Simulation summary

DFT-r2SCAN predicts that tetragonal TiCdLi<sub>2</sub>O<sub>4</sub> [I-42m, No. 121] has a highest piezoelectric coupling k² for thickness-longitudinal vibration of 4.0 %, a maximum longitudinal piezoelectric coefficient d<sub>33</sub> of 7.5 pC/N, a maximum longitudinal piezoelectric stress coefficient of 0.67 C/m², a maximum e<sub>31</sub>,f of 0.87 C/m², a piezoelectric voltage coefficient g<sub>33</sub> along the direction of its maximum of 91.3 mV m/N and a maximum energy harvesting figure of merit e<sub>31</sub>,f²/ε of 10.9 GPa.
DFT-HSE06 gives orthorhombic NaMgAlCN<sub>2</sub>F<sub>4</sub> [Pnma, No. 62] a calculated bandgap energy of 5.81 eV.
r2SCAN+rVV10 predicts that monoclinic TcMo<sub>2</sub>TlTe<sub>3</sub> [P2<sub>1</sub>/m, No. 11] has a density of 8.19 g cm⁻³, an energy relative to competing phases of 36 meV per atom, an atomisation energy per atom of 4.36 eV/atom and an electronic density of states at the Fermi level N(E<sub>F</sub>) of 0.56 per eV per atom.
Boltzmann equation in PET-MAD, on a structure that the potential relaxed and DFT didn't predicts that orthorhombic LuBaLiO<sub>3</sub> [Cmcm, No. 63] (temperature: 400, grain: 100) has an average κ<sub>L</sub> at 400 K (MLIP, BTE) of 3.36 W/(m·K), a lattice contribution to the thermal conductivity at 400 K, maximum over all directions (Boltzmann transport, machine-learnt potential) of 4.65 W/(m·K), a lowest principal lattice thermal conductivity (LTC) at 400 K from a phonon BTE calculation with a machine learning potential (MLP) of 1.98 W/(m·K), a κ<sub>L</sub>,max/κ<sub>L</sub>,min at 400 K (MLIP, BTE) of 2.35, an average isotopically pure lattice thermal conductivity at 400 K (BTE, machine-learning potential) of 3.39 W/(m·K) and a phonon ⟨Γ/ω⟩ at 400 K (MLIP, BTE) of 3.8 %.
DFT-r2SCAN gives Mg4Pt5ZnGe5 [Pnma] a formation energy from the elements of -0.58 eV/atom.
phonons alone in PBEsol, at 300 K predicts that rhombohedral SnTi<sub>2</sub>C [R3m, No. 160] has an electronic mean free path ℓ at T = 300 K of 12.2 nm.
DFT-HSE06 gives SrZn2O3 [Cmc21] a total magnetic moment per atom of 0.00 μB per atom.
r2SCAN, from the Fermi surface predicts that tetragonal CdHgMg [P4mm, No. 99] has an average Drude plasma frequency of 8.26 eV.
DFT-r2SCAN predicts that orthorhombic Ga<sub>2</sub>Zr [Imma, No. 74] has a density of 7.33 g cm⁻³, an energy relative to competing phases of -20 meV per atom, an atomisation energy per atom of 4.43 eV/atom and an electronic density of states at the Fermi level N(E<sub>F</sub>) of 0.15 per eV per atom.
r2SCAN+rVV10 predicts that monoclinic LaLiTe<sub>2</sub> [P2<sub>1</sub>/c, No. 14] has a mean atomic volume of 29.9 A^3/atom.
r2SCAN+rVV10 predicts that cubic ReTeS [F-43m, No. 216] has a density of 8.98 g cm⁻³, an energy relative to competing phases of -30 meV per atom and an atomisation energy per atom of 4.97 eV/atom.
DFT-HSE06 predicts that orthorhombic Ga<sub>3</sub>Na<sub>8</sub>RbP<sub>6</sub> [Pnma, No. 62] has a calculated bandgap energy of 1.44 eV.